Calculated properties

WC run on Tl₂NbIO₆ (space group R3m) (remark: doubtful: it includes the strain energy of another functional's geometry) finished: formation energy referenced to the R3m phases of TlIO₃ and TlNbO₃ = 72.89 meV/atom